Computed values

(CH3)3CNH2* dissociation to (CH3)3CNH* and H* on the PhEt-covered Mo(110) surface (1.7 PhEt/nm²) (1.75 nm² cell, PhEt: ethylbenzene) was studied in r2SCAN+rVV10//rev-vdW-DF2 (remark: the same calculation in rev-vdW-DF2 missed its lab check on clean surfaces' barriers; the barrier may be too high, as the path starts above the reactants' lowest state; the layer rearranges into a higher form than its reference, and a lower one may exist; the search may have missed a lower arrangement of the layer; any barrier to entering the layer is left out), where its ETS relative to the gas-phase reactant equals -0.28 eV.
Within r2SCAN+rVV10, the band of the O-H stretch of weakly hydrogen-bonded OH bonded to two Hf (the lower in wavenumber of 2 such; one mode per cell) at the reacting site after the step O-H* + HfCl4 → O-HfCl3* + HCl on a-HfO2 terminated by OH at an areal density of 6.7 nm⁻² (lateral cell size 1.2 nm²) (remark: one small patch, and a learned potential made the glass; the product may have lower forms) is found to have an avg. bond length (stretching bonds) of 0.968 angstrom, a Cartesian interatomic force constant along the bond of 46.5 eV/Å² and a d(H···Cl) of 2.56 angstrom.
Within LDA, (K, Ta) co-doped Ruddlesden-Popper Sr5Ti4O13 (2 K on Sr sites and 2 Ta on Ti sites per 2 formula units) (lowest-energy arrangement among those sampled, no residual stress, space group C2, a ≤ b on the ideal Ruddlesden-Popper lattice) (remark: the same calculation in PBEsol on the r2SCAN+rVV10 structure missed its lab check) is found to have an optical dielectric constant ε_opt (E ∥ a) of 5.47, an ε∞ along b of 5.47 and an ε∞ along c of 5.05.
Si2Cl6 on nickel-terminated δ-Ni2Si(100) (axes b < a < c) with a pre-existing CH2CHCH2 coverage of 1.9 per nm² (simulation cell of 1.05 nm² in the surface plane) was studied in RPBE//rev-vdW-DF2 (remark: the same calculation in rev-vdW-DF2 missed its lab check on clean surfaces), where its energy of adsorption (negative = exothermic) equals 0.86 eV and its change in adsorption energy relative to the clean surface (positive = weaker binding) equals 0.59 eV.
Within ωB97M-V/SMD//B3LYP-D4, Si–O bond cleavage in Si(OSiH3)F2-OSiH3 (a cluster model of SiO2) by F⁻ in aqueous solution (microsolvated by 6 extra waters, 1 mol/L etchant, associative route) (remark: this method missed its lab check) is found to have a contribution of the gas-phase electronic energy to Δ‡G at T = 25 °C of 96.6 kJ/mol, a continuum solvation component of the Gibbs free energy barrier at 25 °C of -61.1 kJ/mol, a zero-point energy contribution to the Gibbs free energy of activation at 25 °C of -5.1 kJ/mol, a thermal enthalpy contribution to the Gibbs free energy of activation at 25 °C of -9.5 kJ/mol and a −TΔ‡S (25 °C) of 24.0 kJ/mol.
Within harmonic transition-state theory on r2SCAN+rVV10//rev-vdW-DF2, the reaction Al(CH3CH(CH2)CH3)Cl2* → AlCl2* + CH3CH(CH2)CH3* on Al-terminated Ni2Al3(10-11) (remark: the same calculation in rev-vdW-DF2 missed its lab check on barriers) is found to have a log10(kf/s⁻¹) at 200 °C of 2.3, a log10(kf/s⁻¹) at 300 °C of 4.1, a log10(kf/s⁻¹) at 400 °C of 5.4, a log₁₀(k_−1/s⁻¹), reverse step, per site with θ = 1 for each reacting adsorbate, T = 300 °C of 6.4 and a log10 of the fraction of gas-phase collisions with the surface that lead to reaction at 300 °C of 0.0.
Within PBEsol on rescaled r2SCAN geometries, Pt2Si (diplatinum silicide) [I4/mmm] (remark: not checked against measurements) is found to have an area-normalized bulk ballistic conductance G_bal/A along [1-10] at room temperature of 0.541 ×10¹⁵ S/m².
The C_N–V_N pair in c-boron nitride (charge -1, spin 1/2, about Cs symmetry, nucleus: B with 4 N at 1.55 to 1.57 Å, 4.5 Å from the atom with the most spin) was studied in HSE06 (remark: in a test radical the isotropic part was over 25% off the all-electron value), where its isotropic component of the boron-11 hyperfine interaction equals 7.56 MHz and its axial part b of the boron-11 hyperfine tensor (where A∥ = a + 2b) equals 0.85 MHz.
Within RPBE on rescaled r2SCAN geometries, a freestanding 1.12-nm-thick (100)-oriented thin film of PdSi (palladium monosilicide) [Pnma] (16 atomic layers thick, Si surface and Pd subsurface layers on each side, 0.97 Å apart before relaxation) (remark: not checked against measurements) is found to have an E − E_bulk per atom at 0 K of 0.220 eV atom⁻¹ and a (E − E_bulk)/A at 0 K (A the nominal surface area) of 1.30 J/m2.
The O atom (of those within 4 Å) whose 1s level changes most at an O vacancy holding one H (charge -1; with two electrons trapped on metals) in amorphous mixed oxide of indium, gallium and zinc in the atomic proportions 1:3:6 was studied in r2SCAN ΔSCF (remark: not checked against measurements; a learned potential made the glass; some sites may ionize in a larger cell; some sites aren't minima in HSE06; some sites include a lasting rearrangement of the glass; most sites are probably less stable than at charge +1), where its 1σ spread of the O 1s core-level binding-energy shift over 31 sites equals 0.39 eV.
The Sn_Ge–V_Si pair in zincblende SiGe (chemically ordered alloy, most stable configuration at every charge state) was studied in DD-r2SCAN (remark: not checked against measurements), where its (−/2−) defect level above the top of the valence band equals 0.65 eV, its pressure coefficient of ε(-1/-2) − EV equals -4 meV/GPa and its pressure coefficient of the (-1/-2) transition level relative to the conduction band, as depth below the CBM equals -12 meV/GPa.
Within HSE06, Cr_Mo–H_ad defect pair in a free-standing trigonal-prismatic (2H) MoTe2 monolayer (remark: the same atoms are lower as another defect; not checked against measurements) is found to have a pairing energy for neutral pair from neutral constituents (energy released on pairing) of 0.80 eV.
Within HSE06, the Pt_Si defect in zircon (ZrSiO4) is found to have a highest stable charge state of 2 e and a lower limit of the stable charge states of -4 e.
Within ωB97X-D3(BJ), an intermediate of the gas-phase ligand exchange NbH3Cp2 + AlCl3 → NbH3CpCl + AlCpCl2 (2S+1 = 1, both reactant-side and product-side bonds present) is found to have a d(Al–C) for the bond formed by the reaction of 1.99 angstrom and a Mayer bond order of the Al–C bond formed in the reaction of 1.06.
Within optB88-vdW//rev-vdW-DF2, the reaction ZrBr4* + Si* → ZrBr3* + SiBr* on Si-terminated ZrSi2(021) (axes c < a < b) (remark: this method puts whole depositions too far uphill) is found to have a reaction energy with each species adsorbed separately of -0.28 eV.
Within B3LYP-D4/C-PCM, the second intermediate in the aqueous cleavage of the Si-Si bond of Si(OH)3-Si(SiH3)3 (a cluster model of silicon) by HF (3 further explicit waters, etchant at 1 mol/L, associative path; at this point: with the bond broken and a new group on the center) is found to have a distance between the central Si and the leaving Si of 4.202 angstrom, a Si–F bond distance (new bond) of 1.607 angstrom and a ∠(new ligand–central atom–leaving group) of 145 degrees.
The Al_Ti defect in anatase titanium(IV) oxide (total magnetic moment 1 μB for q = 0 and 0 μB for q = -1) was studied in DD-r2SCAN (remark: the same atoms are lower as another defect; the host also self-traps holes; such values missed their lab check), where its vertical photoionization energy for hole emission from charge state 0 equals 2.57 eV.
Within a mean-field microkinetic model on optB88-vdW//rev-vdW-DF2 (worse than guessing on published processes), thermal ALD of W on W(110) from W(CH3)6, then H2O (doses: 10 Pa for 2 s then 100 Pa for 10 s, with 5 s purges) (remark: this model missed its lab check; the model has no sink for the precursor's carbon, so any that stays limits growth; saturation is unsure, as dense layers rebuild the surface; self-limited growth, with solid WC favoured) is found to have a net W growth per cycle at 300 °C of 0.28 atoms/nm².
Within LAK on r2SCAN geometries, ZnSe (F-43m) with Na on 3.12% of the Zn sites (6.9×10²⁰ cm⁻³) (periodic array of neutral dopants, at the undoped r2SCAN lattice, no spin-orbit coupling) (remark: not checked against measurements) is found to have a valence band maximum minus Fermi energy for the pristine crystal with an equal number of holes in the rigid-band picture of 0.141 eV and a density of states at EF with the host bands unperturbed and EF shifted to give the same hole concentration of 7.4e+21 per eV per cm³.
The N_P–H_i pair in GaP (gallium monophosphide) (charge 0, C3v symmetry, local vibrational mode: the 4th highest of 4) was studied in r2SCAN, where its fractional contribution of the defect's nitrogen atom to the kinetic energy of the mode equals 0.70, its fractional contribution of the defect's hydrogen atom to the kinetic energy of the mode equals 0.05 and its angle of the mode eigenvector to a ⟨111⟩ axis at the defect's nitrogen atom equals 0 degrees.
Within r2SCAN, Rh_i migration in RuSi (ruthenium monosilicide) [Pm-3m] (remark: not checked against measurements) is found to have an Em (3D) of 0.57 eV and a formation energy of the highest transition state for Rh migration, referenced to bulk Rh of 7.57 eV.
Within HSE06-D3(BJ)//r2SCAN+rVV10, the reaction B(C2H5)3(g) → B(C2H5)2* + C2H5* (dissociative adsorption; B(C2H5)2 goes to the N atom and C2H5 to the Al atom) at two bonded surface atoms (bare Al and bare N) on clean AlN(10-10) surface (periodic cell with a 1.23 nm² cross section) (remark: its k-points omit Γ, so the gap may be too wide) is found to have a calculated gap between the highest occupied and lowest unoccupied levels of the unreacted thin slab (surface states included) of 4.17 eV, an energy of the slab's highest occupied state with respect to vacuum prior to reaction of -6.33 eV, an E_LUMO − E_vac of the slab before reaction of -2.16 eV, a calculated transition-state bandgap of the thin slab with surface states included of 4.08 eV and a calculated thin-slab Eg including surface states in the adsorbed-product state of 4.01 eV.
the aqueous reaction NH2OH + [SiH2(OH)(BH3)]⁻ → SiH2(OH)(ONH2) + [BH4]⁻ (undissociated molecules at 1 mol/L in pure water, no explicit solvent) was studied in r2SCAN-D4/SMD//B3LYP-D4 (remark: checked against only a few measurements; continuum solvation is poor at so high a charge), where its Gibbs free energy of reaction at 25 °C equals -88.9 kJ/mol.
An In atom (neighbours O at 2.12, 2.13, 2.14, 2.17 and 2.17 Å; nearest metal Zn at 2.97 Å; 5.96 Å from the defect) at an O vacancy holding one H (charge 0; as H on metal; the missing O was bonded to 1 In and 3 Zn; nearest metals Zn at 1.8 Å, Zn at 2.3 Å, Zn at 2.3 Å, In at 3.1 Å and Zn at 3.6 Å) in amorphous In-Ga-Zn oxide (In:Ga:Zn = 2:1:2) was studied in LAK on r2SCAN geometries (remark: a learned potential made the glass; this form is never the stable one in HSE06), where its s-like net spin within the atom's PAW radius equals 0.002 electrons, its p-projected spin density integrated over the atomic PAW sphere equals 0.002 electrons and its nd↑ − nd↓ in the atom's PAW sphere equals 0.001 electrons.
A freestanding 0.2-nm-thick (111)-oriented thin film of Ni (nickel) [Fm-3m] (number of atomic layers N = 1) was studied in r2SCAN on rescaled PBEsol geometries, where its density of states at the Fermi level equals 1.53 states/(eV atom).
Cl on O's site next to Nb on Zr's site in monoclinic ZrO2 [P21/c] (charge +1, spin 1/2, on the O site with 3 Zr at a mean 2.09 Å, about C1 symmetry, nucleus: Cl with 1 Nb at 2.37 Å, 2 Zr at 2.45 to 2.62 Å and 3 O at 2.63 to 2.70 Å, part of the defect, 2.37 Å from the atom with the most spin) was studied in HSE06 (remark: the sign means little, as η is near 1), where its ³⁵Cl nuclear quadrupole coupling constant e²qQ/h equals -13.0 MHz and its quadrupole asymmetry parameter equals 0.91.
the post-reactive complex in the gas-phase reaction of ScH2Br with H2 to give ScH3 and HBr (singlet state) was studied in PBE0-D3(BJ)//ωB97X-D3(BJ) (remark: not checked against measurements), where its relative enthalpy at 298 K (vs. separated reactants) equals 178.0 kJ/mol.
Within r2SCAN+rVV10, the surface obtained from the bare (111) face of bixbyite-structured Y2O3 by exchanging 4.6 O per nm² for 2 Br apiece (lateral cell area of 1.94 nm²) (remark: a rebuilt layer, which a real surface needn't reach) is found to have a total number of ruptured back bonds in the cell of 6.
Within optB86b-vdW on r2SCAN geometries, the Hf_Ti defect in intermetallic RuTi [Pm-3m] (chemical potentials bounded by the elemental phases or spontaneous vacancy formation, competing compounds not considered) (remark: not checked against measurements) is found to have a defect formation energy of dissolved Hf, Ru-rich chemical potentials, bulk Hf reference of -1.28 eV and a defect formation energy of dissolved Hf, Ti-rich chemical potentials, bulk Hf reference of 0.25 eV.
The reaction Zn-O + HF → Zn-F + H-O of one molecule with one Zn-O bond in amorphous Zn2SiO4 (at one 2.05 Å bond picked as typical, with the attacked Zn bonded to 4 O, and the leaving O to 1 Si and 2 Zn at angles of 104° and 116° to the bond, in the product) was studied in r2SCAN+rVV10 (remark: a learned potential made the glass; other bonds change too), where its internuclear distance r between the attacked zinc and the leaving oxygen equals 2.60 angstrom, its d(Zn–F) between the attacked atom and the F from the molecule equals 1.95 angstrom, its distance of the transferred hydrogen atom from the molecule's fluorine atom equals 2.08 angstrom and its r(leaving O···transferred H) equals 1.02 angstrom.
γ-InSe (R3m) with Br on 3.12% of the Se sites (5.3×10²⁰ cm⁻³) (bulk layered crystal, periodic array of neutral dopants, site beside 3 In (in its layer's upper half, along z), at the undoped r2SCAN+rVV10 lattice, site symmetry 3m, no spin-orbit coupling) was studied in r2SCAN on r2SCAN+rVV10 geometries (remark: not checked against measurements; another form is close in energy, and other methods may prefer it), where its zone-folding-corrected Fermi velocity ratio vF(doped)/vF(undoped band) equals 0.97, its unfolded-band spectral weight at kF equals 96 %, its site-projected band weight on Br (Fermi surface) equals 3.2 % and its replaced-atom character of the undoped band at the Fermi surface equals 1.1 %.
Within DD-r2SCAN, the V_Zn–H_i pair in ZnSe (zinc monoselenide) (most favourable atomic arrangement for each defect charge) (remark: not checked against measurements) is found to have an Ω_rel for q = -1 with EF at the valence-band maximum of -6.0 Å3, an Ω_rel for q = -1 with EF at the conduction-band minimum of -17.2 Å3, a strain derivative of the defect formation energy, dE_f/dε, for biaxial tension in the (001) plane, q = -1, EF at the VBM of 21 meV/%, a strain derivative of the defect formation energy for uniaxial stress along [110] (tensile strain positive), charge state -1, EF at the VBM, minimum over defect orientations of 4 meV/% and a max. dE_f/dε over orientations (uniaxial stress ∥ [110], tensile ε > 0, q = -1, EF = E_VBM) of 17 meV/%.